Within PBEsol, substitutional Ga on the Zn site in monoclinic Pt7 Sr3 Zn2 (space group C2/m, no. 12) (1 out of 6) is found to have a N(E) within ~0.4 eV of E_F of 0.463 states/eV per atom.

A neutral S vacancy (site 1 of 5) in monoclinic Mo3 Re1 S5 Se3 (space group Cm, no. 8) (supercell size: 24 atoms) was studied in r2SCAN+rVV10 (remark: doubtful: the cells may differ in a second way, such as a distortion that only some of them made, so their differences needn't come from the stated change), where its largest host-atom relaxation distance equals 0.114 Å.

A neutral Ir vacancy (next to 8 Al and 2 Pt) in Ir2PtCuAl8 (space group P422) (24-atom cell, from the pure elements) was studied in SCAN (remark: doubtful: it includes the strain energy of another functional's geometry), where its defect formation energy equals 2.52 eV.

Substitutional Cu on the Ni site in tetragonal Ni1 P1 Rh1 (space group P4/nmm, no. 129) (1 out of 8) was studied in LDA (remark: doubtful: it includes the strain energy of another functional's geometry), where its ΔE_sub equals 1.27 eV.

Zr substituting for Cd in ilmenite CdSnO3 (space group R-3) (1 in 8) was studied in DSH, where its computed energy separation between the highest filled and lowest empty states equals 0.000 eV.

A (100)-oriented surface of monoclinic Ag8 In2 Mg1 (space group C2/m, no. 12) (21.5 Å thin film) was studied in r²SCAN, where its average nearest-neighbour interatomic distance equals 2.873 Å, its slab thickness between the outermost nuclei equals 20.84 Å and its separation of the closest pair of atoms equals 2.847 Å.

triclinic As1 N5 Ta1 Zr5 (space group P1, no. 1) (long dopant–dopant distance) was studied in r2SCAN+SOC, where its N(E) within ~0.4 eV of E_F equals 0.347 states/eV per atom.

A (100)-oriented surface of tetragonal Au1 Pt1 W1 (space group P4/nmm, no. 129) (4.2 Å thin film) was studied in HSE06 (remark: doubtful), where its N(E) within ~0.2 eV of E_F equals 0.395 states/eV per atom.